DFT results

Within ωB97M-V//ωB97X-D3(BJ), gaseous Sn(O2CH)⁻ (rearranged, anion of: (formato)tin) is found to have a ground-state spin multiplicity of 3.

Within optB86b-vdW, AbA CaC AbA CaC AbA-stacked 5-layer MoSe2 (stacking notation starts at the bottom, capitals mark anions) (remark: not checked against measurements) is found to have a spacing between the facing atomic planes of layers 1 and 2 (from the bottom) of 3.169 Å, a spacing between the facing atomic planes of layers 2 and 3 (from the bottom) of 3.169 Å, a spacing between the facing atomic planes of layers 3 and 4 (from the bottom) of 3.169 Å and a spacing between the facing atomic planes of layers 4 and 5 (from the bottom) of 3.169 Å.

Within optB88-vdW//rev-vdW-DF2, RhCl(PF3)2(a) + AlH2(a) → Rh(PF3)2(a) + AlH2Cl(a) on a Rh(111) surface (remark: this method puts whole depositions too far uphill; a bond is so stretched that an adsorbate may be little more than its pieces) is found to have a reaction energy (each species adsorbed separately) of -0.66 eV.

the Al(OH)2(H2O)-NHAl(OH)2(H2O) + 2 HF reaction (aqueous, Al-N cleavage, AlN cluster model) (with 3 extra waters treated explicitly, 1 mol L⁻¹ preassembled etchant, metal first coordinates the incoming group) was studied in LC-ωPBE-D3(BJ)/SMD//B3LYP-D4 (remark: this method missed its lab check; includes the metal's uptake of water; the metal may hold too few waters; forms with a further bridge, which can be much lower, were left out), where its Gibbs energy of the reactant complex relative to the separated reactants (25 °C) equals -17.4 kJ/mol, its Gibbs energy of the first transition state relative to the separated reactants (Al-F forms and H transfer, 25 °C) equals 10.0 kJ/mol, its Gibbs energy of the first intermediate relative to the separated reactants (with the bond whole and a new group other than water on the metal, 25 °C) equals -50.1 kJ/mol, its Gibbs energy of the second transition state relative to the separated reactants (Al-F forms, 25 °C) equals -18.4 kJ/mol, its Gibbs energy of the second intermediate relative to the separated reactants (with the bond whole and a new group other than water on the metal, 25 °C) equals -88.7 kJ/mol and its Gibbs energy of the product complex relative to the separated reactants (25 °C) equals -115.9 kJ/mol.

a near-interface N dangling bond back-bonded to two Si for Si3N4 on Si(001) (4.3 Å into the amorphous Si3N4 from interface 2, total charge 0, reaction: N• + H2 → N-H + H) was studied in r2SCAN + harmonic transition-state theory (remark: one path at one site in one model; only H's modes are counted; no tunnelling; not checked against measurements), where its kinetic isotope effect on the reverse rate, hydrogen over deuterium (at 125 °C) equals 2.6 and its kinetic isotope effect on the reverse rate, hydrogen over deuterium (at 400 °C) equals 2.0.

Within PBE0-D3(BJ), the gas-phase reaction MoH5 → MoH4 + H (remark: not checked against measurements) is found to have a bond dissociation enthalpy at 298 K of 202.9 kJ/mol and a reaction entropy at 298 K and 1 bar of 94 J/(mol K).

Within CCSD(T)//ωB97X-D3(BJ), the gas-phase dissociative electron attachment e⁻ + NiCl(OH) → NiCl⁻ + OH (remark: not checked against measurements; a ground state's spin is unsure) is found to have a thermochemical threshold energy at 0 K of 2.54 eV.

Within r2SCAN, interstitial B at the Lomer edge dislocation in Si (Fd-3m) (Burgers vector 1/2⟨110⟩, line along ⟨110⟩, glide plane (001), core structure: 5/7 ring, one defect per 15.4 Å of line) (remark: the crystal between the cell's cores is strongly sheared) is found to have a distance from B to its nearest atom (at the core, charge -1) of 1.93 Å, a Löwdin charge of B (at the core, charge -1) of -0.83 e, a distance of its best site from the core's centre (charge -1) of 5.5 Å and an excess Voronoi volume of its best site in the clean core (charge -1) of 1.4 %.

Within scalar-relativistic ωB97M-V, a free pair of neutral palladium and tellurium atoms (lowest-energy state found, zero impact parameter, as a function of c.m. collision energy) (remark: not checked against measurements) is found to have a distance of closest approach (at 1 eV) of 1.949 Å, a distance of closest approach (at 3 eV) of 1.862 Å, a distance of closest approach (at 10 eV) of 1.693 Å, a distance of closest approach (at 30 eV) of 1.484 Å, a distance of closest approach (at 100 eV) of 1.224 Å and a distance of closest approach (at 300 eV) of 0.976 Å.

Within r2SCAN, Si at the Σ5 symmetric tilt grain boundary on the (310) plane with [001] tilt axis in fcc Ir (minimum-energy interstitial configuration, one solute per 0.94 nm²) (remark: this method missed its lab check) is found to have a segregation energy from a substitutional site in bulk Ir (negative if bound) of -0.91 eV.

Within HSE06, an As substitutional on B (As_B) in cubic BN is found to have an emission width at 300 K (hole capture at charge +1) of 0.90 eV.

Within r2SCAN-D4//ωB97X-D3(BJ), the gas-phase dissociative electron attachment e⁻ + ZnCl(NC4H8) → Zn(NC4H8) + Cl⁻ (ligand: pyrrolidino) (remark: not checked against measurements) is found to have a thermochemical threshold energy at 0 K of 0.93 eV.

Within LDA, Be-doped rock-salt MgO (2 Be replacing Mg in 16 formula units) (lowest arrangement found, stress-free, space group Cc, pseudocubic axes a ≤ b ≤ c, single domain at 0 K and fixed strain) (remark: not checked against measurements; r2SCAN+rVV10 misses the rise in permittivity seen in real (Be,Mg)O films) is found to have a permittivity between fields of ±1 MV/cm (along b) of 9.93, a polarization induced by 1 MV/cm (along b) of 0.79 μC/cm² and an energy density stored at 1 MV/cm (along b) of 0.40 J/cm³.

Within scalar-relativistic r2SCAN, an isolated pair of neutral Ne and Sb atoms (lowest electronic state found, positive if the Sb end is positive) is found to have a dipole moment (0.2 Å apart) of 4.01 D, a dipole moment (0.25 Å apart) of 3.75 D, a dipole moment (0.3 Å apart) of 1.89 D, a dipole moment (0.35 Å apart) of 0.17 D, a dipole moment (0.4 Å apart) of 0.19 D and a dipole moment (0.45 Å apart) of 0.78 D.

Within transition-state theory on rev-vdW-DF2//r2SCAN+rVV10, MoO2Cl2 adsorbed on a full inhibitor layer of butanoic acid (bound by nPrCOOH + NH2* → C4H7O2* + NH3; 4.3 per nm²), less one molecule per cell, on amorphous Si3N4 with surface densities of 4.3 NH2 and 4.3 NH per nm² (1.16 nm² periodic slab model) (remark: not checked against measurements; one patch of a glass that a learned potential made; the slab has a lower form; with estimated vibrations) is found to have a Arrhenius activation energy of molecular desorption (400 °C) of 0.67 eV, a log10 of the rate constant of molecular desorption in s⁻¹ (250 °C) of 11.4 and a log10 of the rate constant of molecular desorption in s⁻¹ (400 °C) of 12.8.

Within RPBE, the Σ9 (221)[1-10] symmetric tilt grain boundary in CsCl-type IrAl (remark: not checked against measurements) is found to have a work of separation of 2.76 J/m².

Within r2SCAN with semicore states, an O atom (bonded to 2 Ga and 2 Zn at 1.84 to 2.04 Å) in InGaZnO4 (amorphous, quench rate = 270 K/ps) (undefected host, quenched structure no. 6) (remark: such values missed their lab check; a learned potential made the glass) is found to have a quadrupole coupling C_Q of ¹⁷O of -3.19 MHz.

Within ωB97X-D3(BJ), the gas-phase oxidative addition Rh(MeCp) + SiH2Cl2 → Rh(SiH2Cl)(MeCp)Cl is found to have a transition-state entropy at 298 K and 1 bar (relative to the separated reactants, singlet path, step 2 of 2) of -193.6 J/(mol K) and a zero-point contribution to the transition-state enthalpy (relative to the separated reactants, singlet path, step 2 of 2) of 3.7 kJ/mol.

An O atom (bonded to 3 Ga and 1 Zn; 3.23 Å from the defect) at interstitial H (charge -1; as H on metal; nearest metals Zn at 1.7 Å, Zn at 1.8 Å, Zn at 1.9 Å, Ga at 3.1 Å and Ga at 3.5 Å) in a-Ga-Zn-O (cation ratio Ga:Zn = 2:1) was studied in r2SCAN (remark: not checked against measurements; a learned potential made the glass; usually not the lowest form at this charge; includes a lasting rearrangement of the glass; without the cell's charged background, about 0.2 eV higher per unit of positive charge; with the core hole its sign may differ), where its initial-state O 1s binding-energy shift (relative to its element's mean in the defect-free film) equals -0.25 eV and its initial-state O 1s binding-energy shift (relative to the same atom without the defect) equals 0.24 eV.

Within HSE06 + Boltzmann transport with a constant relaxation time, SnZn5La2 (Cmcm, no. 63) (r2SCAN-optimized geometry with lattice parameters a < c < b) (remark: the same calculation in r2SCAN missed its lab check on Hall coefficients for a constant mean free path; the mean Hall coefficient's sign depends on the scattering that is assumed; so anisotropic that a polycrystal's value can lie far from the mean) is found to have an ordinary weak-field Hall coefficient at 295 K (negative if electron-like) (field along a) of -5.29 ×10⁻¹⁰ m³/C, an ordinary weak-field Hall coefficient at 295 K (negative if electron-like) (field along b) of 2.27 ×10⁻¹⁰ m³/C, an ordinary weak-field Hall coefficient at 295 K (negative if electron-like) (field along c) of 8.62 ×10⁻¹⁰ m³/C and an ordinary weak-field Hall coefficient at 295 K (negative if electron-like) (averaged over directions) of 1.87 ×10⁻¹⁰ m³/C.

the gas-phase dissociation Te(OH)(OMe) → Te(OH) + OCH3 was studied in r2SCAN-D4//ωB97X-D3(BJ) (remark: not checked against measurements), where its bond dissociation energy at 0 K equals 2.17 eV.

Within PBEsol on rescaled r2SCAN geometries, a freestanding 0.75 nm thick membrane with (100) surface orientation, made of AlRu (Pm-3m, no. 221) (5 atomic layers thick, Al-terminated top and bottom, top side covered with 5.6 ordered N adatoms per nm²) (remark: this method missed its lab check on elements' work functions) is found to have a work function (mean of the top and bottom faces) of 3.86 eV.

Within r2SCAN, Cl interstitial in amorphous In-Ga-Zn-O (In:Ga:Zn = 1:4:1) (at a site where it rests at charge -1 as a chloride ion, with Cl bonded to In at 2.53 Å, In at 2.56 Å, Ga at 2.66 Å, Fermi level at the conduction band minimum, against ½Cl2) (remark: a learned potential made the glass; not checked against measurements; one site in one model) is found to have a formation energy (charge -1) of -0.87 eV.

C2H2* → 2 CH* on Si-terminated TaSi2(10-12) was studied in harmonic transition-state theory on r2SCAN+rVV10//rev-vdW-DF2 (remark: the same calculation in rev-vdW-DF2 missed its lab check on barriers), where its log10 of the forward rate constant in s⁻¹ (200 °C) equals 5.1, its log10 of the forward rate constant in s⁻¹ (300 °C) equals 6.5, its log10 of the forward rate constant in s⁻¹ (400 °C) equals 7.5, its log10 of the backward rate constant in s⁻¹ (300 °C, per site at unit coverages) equals 1.5 and its log10 of the reaction probability per collision from the gas (300 °C) equals 0.0.

Within r2SCAN, substitutional O at the N site in an amorphous HfO2 stack between TiN(001) electrodes with 5.2 extra O/nm² (electrode site coordinated to 6 Ti, 4.3 Å in from interface 1, density per area 8.6×10¹³ cm⁻²) (remark: one site in one model; not checked against measurements) is found to have a formation energy at the electrode's Fermi level (against O2 molecules and N2 molecules) of -1.61 eV.

Interstitial Cl diffusion in TiN (Fm-3m, no. 225) (stable configuration: substitutional Cl on the N sublattice plus the ejected N atom) was studied in r2SCAN+rVV10 on rescaled r2SCAN geometries (remark: not checked against measurements; the small cell strains the interstitial, raising its energy; the small cell strains the saddle, raising its energy), where its migration barrier for diffusion in three dimensions (without zero-point energy) equals 2.79 eV and its migration barrier for diffusion in three dimensions (with zero-point energy from r2SCAN) equals 2.78 eV.

pristine β-Mo2N(001) was studied in RPBE on r2SCAN+rVV10 geometries, where its work function equals 3.61 eV.

The reaction O-H* + SiCl4 → O-SiCl3* + HCl (first ligand exchange) on OH-terminated α-Al2O3(0001) with a bridging-OH coverage of 15.3 per nm² (1.37 nm² simulation cell) was studied in rev-vdW-DF2//r2SCAN+rVV10 (remark: r2SCAN+rVV10 missed its lab check on barriers), where its activation barrier (from the adsorbed state) equals 0.76 eV, its transition-state energy (relative to the separated reactants) equals 0.36 eV and its overall barrier (largest rise from any state to a later one, desorption included) equals 0.76 eV.

Within LC-ωPBE, a near-interface Si dangling bond with three Si back-bonds at Al2O3/Si(001) (0.5 Å into the Si from interface 2, the lower (001) face of Si against Al2O3, total charge 0, reaction: Si• + H2O → Si-OH + H) (remark: one path at one site in one model; the released atom ends up bonded, not free; an end point may not be fully relaxed; the path dips below its start; not checked against measurements) is found to have a forward barrier of 1.02 eV.

the Cu(100) slab with a single N-for-Cu substitution at 1.8 Å depth (N displaced from the lattice site after relaxation) was studied in r2SCAN+rVV10 on rescaled rev-vdW-DF2 geometries (remark: the same calculation in rev-vdW-DF2 missed its lab check on pure metals), where its substitution energy (N taken from gaseous NH3 minus 3/2 H2, Cu returned to solid Cu) equals 2.11 eV and its segregation energy (from the like site 5.4 Å deep, negative if this site is favored) equals -1.60 eV.

An O atom (bonded to 4 In at 2.13 to 2.28 Å) in a-In-Ga-O (cation ratio In:Ga = 2:1) (undefected host, quenched structure no. 1) was studied in r2SCAN (remark: such values missed their lab check; a learned potential made the glass), where its quadrupole coupling C_Q of ¹⁷O equals -2.85 MHz and its field-gradient asymmetry η equals 0.58.

wurtzite-type GaN with charge-balanced vacancy concentrations of 2.08% on the cation sublattice and 2.08% on the N sublattice (zero stress, Ga47N47 supercell, lowest-energy unconstrained polarization switching path found for 48 formula units) was studied in HSE06 on r2SCAN+rVV10 geometries (remark: not checked against measurements), where its switching barrier equals 94.0 meV per formula unit.